Formula  Case  Theory  Remark  Thermochemical threshold at 0 K [eV]
gas-phase dissociative electron attachment e⁻ + Mo(allyl)3 → Mo(allyl)2 + allyl⁻  -  ωB97M-V//ωB97X-D3(BJ)  not checked against measurements; a ground state's spin is unsure  2.21
dissociative electron attachment to gas-phase MoOFCl yielding MoOF⁻ + Cl  -  r²SCAN-D4//ωB97X-D3(BJ)  not checked against measurements  3.31
gas-phase dissociative ionization e⁻ + SiMe3(OCH2CF3) → SiMe2(OCH2CF3)⁺ (rearranged) + CH3 + 2 e⁻  -  r²SCAN-D4//ωB97X-D3(BJ)  not checked against measurements  9.67
the gas-phase dissociative ionization e⁻ + GaMe2 → GaMe + CH3⁺ + 2 e⁻  -  ωB97M-V//ωB97X-D3(BJ)  not checked against measurements  11.10
gas-phase dissociative electron attachment e⁻ + W(iPr)Cl5 → W(iPr)Cl4⁻ + Cl  -  PBE0-D3(BJ)//ωB97X-D3(BJ)  not checked against measurements  -0.86
gas-phase dissociative ionization e⁻ + RuMe3 → RuMe2⁺ + CH3 + 2 e⁻  -  CCSD(T)//ωB97X-D3(BJ)  not checked against measurements  9.80
dissociative electron attachment to gas-phase MoO2H yielding MoO2⁻ + H  -  B2GP-PLYP-D3(BJ)//ωB97X-D3(BJ)  not checked against measurements  1.14
gas-phase dissociative electron attachment e⁻ + ZrCp(OH)3 → Zr(OH)3⁻ + Cp  -  ωB97M-V//ωB97X-D3(BJ)  not checked against measurements  3.73
dissociative electron ionisation of an isolated MoSCl4 molecule into MoSCl3⁺, atomic chlorine and 2 outgoing electrons  -  r²SCAN-D4//ωB97X-D3(BJ)  not checked against measurements  10.46
gas-phase dissociative electron attachment e⁻ + Al(NEtMe)3 → Al(NEtMe)2⁻ + NEtMe  -  r²SCAN-D4//ωB97X-D3(BJ)  not checked against measurements  2.52
the gas-phase ion-pair formation e⁻ + Hf(O)H → HfH⁺ + O⁻ + e⁻  -  r²SCAN-D4//ωB97X-D3(BJ)  not checked against measurements  13.38
gas-phase ion-pair formation e⁻ + AlMeBr2 → AlMeBr⁺ + Br⁻ + e⁻  -  ωB97M-V//ωB97X-D3(BJ)  not checked against measurements  7.87
dissociation of an isolated IrCl(CO)3 molecule into Ir(CO)3 and Cl⁻ upon capture of a free electron  -  PBE0-D3(BJ)//ωB97X-D3(BJ)  not checked against measurements  0.41
gas-phase ion-pair formation e⁻ + CrO2Me2 → CrO2Me⁻ + CH3⁺ + e⁻  -  B2GP-PLYP-D3(BJ)//ωB97X-D3(BJ)  not checked against measurements  10.54
gas-phase dissociative electron attachment e⁻ + InMe2(SH) → InMe2⁻ + SH  -  CCSD(T)//ωB97X-D3(BJ)  not checked against measurements  2.10
gas-phase dissociative ionization e⁻ + SiMe3Et → SiMe3⁺ + C2H5 + 2 e⁻  -  B2GP-PLYP-D3(BJ)//ωB97X-D3(BJ)  not checked against measurements  9.84
gas-phase dissociative electron attachment e⁻ + PCl2(OtBu) → PCl(OtBu) + Cl⁻  -  r²SCAN-D4//ωB97X-D3(BJ)  not checked against measurements  -0.14
gas-phase ion-pair formation e⁻ + IrCp(CO)(NH3) → Ir(CO)(NH3)⁺ + Cp⁻ + e⁻  -  r²SCAN-D4//ωB97X-D3(BJ)  not checked against measurements  8.76
gas-phase dissociative electron attachment e⁻ + Ir(MeCp)(chd) → Ir(MeCp)⁻ + chd  chd: 1,3-cyclohexadiene  B2GP-PLYP-D3(BJ)//ωB97X-D3(BJ)  not checked against measurements  4.15
gas-phase dissociative ionization e⁻ + ReMe → Re + CH3⁺ + 2 e⁻  -  B2GP-PLYP-D3(BJ)//ωB97X-D3(BJ)  not checked against measurements  11.84
gas-phase ion-pair dissociation e⁻ + GaH2(NH3) → GaH(NH3)⁺ + H⁻ + e⁻  -  PBE0-D3(BJ)//ωB97X-D3(BJ)  not checked against measurements  8.28
dissociative electron attachment to gas-phase SiFBr2I yielding SiFBr2⁻ + I  -  ωB97M-V//ωB97X-D3(BJ)  not checked against measurements  0.00
gas-phase dissociative electron attachment e⁻ + MnMe(CO) → Mn(CO)⁻ + CH3  -  B2GP-PLYP-D3(BJ)//ωB97X-D3(BJ)  not checked against measurements; spin-contaminated; a structure keeps a stray imaginary mode  1.69
gas-phase ion-pair formation e⁻ + TaCl(NMe2) → Ta(NMe2)⁺ + Cl⁻ + e⁻  -  PBE0-D3(BJ)//ωB97X-D3(BJ)  not checked against measurements; a ground state's spin is unsure  7.89